* gas-phase DEA reaction MoOCl(NH2) + e⁻ → MoCl(NH2)⁻ + O: ωB97M-V//ωB97X-D3(BJ) (remark: not checked against measurements; a ground state's spin is unsure) thermochemical threshold E_th(0 K) 5.29 eV
* the gas-phase dissociative ionization e⁻ + TiO(OH) → Ti(OH)⁺ + O + 2 e⁻: CCSD(T)//ωB97X-D3(BJ) (remark: not checked against measurements; some of this molecule's thresholds have a large triples correction) thermochemical threshold E_th(0 K) 13.62 eV
* gas-phase dissociative ionization e⁻ + SeMe(SMe) → Se(SMe)⁺ + CH3 + 2 e⁻: B2GP-PLYP-D3(BJ)//ωB97X-D3(BJ) (remark: not checked against measurements) thermochemical threshold E_th(0 K) 10.66 eV
* gas-phase ion-pair formation e⁻ + InCl2(OEt) → InCl(OEt)⁺ + Cl⁻ + e⁻: r2SCAN-D4//ωB97X-D3(BJ) (remark: not checked against measurements) thermochemical threshold E_th(0 K) 7.67 eV
* the gas-phase dissociative ionization e⁻ + MgI2 → MgI + I⁺ + 2 e⁻: ωB97M-V//ωB97X-D3(BJ) (remark: not checked against measurements) thermochemical threshold E_th(0 K) 13.69 eV
* reaction C2F5(g) + e⁻ → C2F4⁺(g) + F⁻(g) + e⁻, parent molecule: pentafluoroethyl radical: CCSD(T)//ωB97X-D3(BJ) (remark: not checked against measurements) thermochemical threshold E_th(0 K) 9.80 eV
* gas-phase ion-pair formation e⁻ + Rh(MeCp)(C4H6) → Rh(C4H6)⁺ + MeCp⁻ + e⁻, ligand: butadiene: PBE0-D3(BJ)//ωB97X-D3(BJ) (remark: not checked against measurements) thermochemical threshold E_th(0 K) 8.93 eV
* gas-phase DEA reaction TiHF + e⁻ → TiF⁻ + H: B2GP-PLYP-D3(BJ)//ωB97X-D3(BJ) (remark: not checked against measurements) thermochemical threshold E_th(0 K) 1.84 eV
* ionizing collision of an electron with a free SbO2Br molecule producing SbOBr + O⁺ + 2e: ωB97M-V//ωB97X-D3(BJ) (remark: not checked against measurements) thermochemical threshold E_th(0 K) 15.88 eV
* gas-phase dissociative ionization e⁻ + SbH2Et → SbH2 + C2H5⁺ + 2 e⁻: ωB97M-V//ωB97X-D3(BJ) (remark: not checked against measurements) thermochemical threshold E_th(0 K) 10.24 eV
* reaction VBr4(g) + e⁻ → VBr3⁺(g) + Br⁻(g) + e⁻: PBE0-D3(BJ)//ωB97X-D3(BJ) (remark: not checked against measurements) thermochemical threshold E_th(0 K) 8.10 eV
* gas-phase dissociative ionization e⁻ + InMeBr → InBr + CH3⁺ + 2 e⁻: ωB97M-V//ωB97X-D3(BJ) (remark: not checked against measurements) thermochemical threshold E_th(0 K) 10.37 eV
* the gas-phase dissociative electron attachment e⁻ + MoCl5(NHMe) → MoCl4(NHMe)⁻ + Cl: r2SCAN-D4//ωB97X-D3(BJ) (remark: not checked against measurements) thermochemical threshold E_th(0 K) -1.73 eV
* the gas-phase dissociative ionization e⁻ + AlClBr → AlBr + Cl⁺ + 2 e⁻: ωB97M-V//ωB97X-D3(BJ) (remark: not checked against measurements) thermochemical threshold E_th(0 K) 15.86 eV
* gas-phase EI fragmentation OsO2Cl + e⁻ → [OsO2]⁺ + Cl + 2e⁻: ωB97M-V//ωB97X-D3(BJ) (remark: not checked against measurements; spin-contaminated) thermochemical threshold E_th(0 K) 14.08 eV
* ion-pair process e⁻ + Ru(C6H6)(C4H6) → [Ru(C4H6)]⁻ + [C6H6]⁺ + e⁻ (gas phase), ligand: butadiene: ωB97M-V//ωB97X-D3(BJ) (remark: not checked against measurements) thermochemical threshold E_th(0 K) 11.79 eV